Q: What does GGA-PBEsol give for Li3TiCo8Si4 (Pm-3m)?
A: The mixing enthalpy with respect to Fm-3m TiCo2Si and Fm-3m LiCo2Si is -36.61 meV/atom.